Computed values

- Al4Si (I4/m, #87), Cu interstitial defect (Cu(i)): DFT-r2SCAN effective volume of one added copper atom 27.8 Å³, net cell magnetic moment change ΔM for one added Cu atom 0.00 μB
- ZnHfN2 (P3m1, #156), Cu interstitial defect (Cu(i)): DFT-r2SCAN effective volume of one added copper atom 7.0 Å³, net cell magnetic moment change ΔM for one added Cu atom 0.00 μB
- Fe5AlSi4 (P4/mmm, #123), Cu interstitial defect (Cu(i)): DFT-r2SCAN effective volume of one added copper atom 24.1 Å³, net cell magnetic moment change ΔM for one added Cu atom 0.68 μB